Simulation summary

HSE06 + one-dimensional multiphonon theory predicts that a Bi-on-In substitution (Bi(In)) in bixbyite In2O3 (at the In site with 6 O neighbors (average distance 2.19 Å), spin moment 1 μB in the +1 charge state and 0 μB in the 0 charge state) (remark: the host also self-traps holes; such values missed their lab check badly, and real capture can be far faster) has a direct non-radiative multiphonon capture cross-section for holes at 300 K, defect initially in charge state 0 of 3.9e-20 cm², a direct non-radiative multiphonon capture cross-section for holes at 150 K, defect initially in charge state 0 of 1.9e-20 cm², a direct non-radiative multiphonon capture cross-section for holes at 450 K, defect initially in charge state 0 of 1.1e-19 cm², a Cp (300 K, direct multiphonon capture, defect charge q = 0 before capture) of 2e-13 cm³/s and a local Arrhenius activation energy of the cross-section for capturing a hole at charge 0, near 300 K of 0.05 eV.
DD-r²SCAN + one-dimensional multiphonon theory with HSE06 coupling predicts that W on Hf's site in monoclinic HfO2 [P21/c] (net spin 2 μB at charge -2 and 1 μB at charge -3, in a metastable form at charge -3) (remark: one charge is never the lowest (negative U); the same atoms are lower as another defect; such values missed their lab check badly, and real capture can be far faster) has a σn (direct multiphonon, 300 K, q = -2) of 4.1e-20 cm².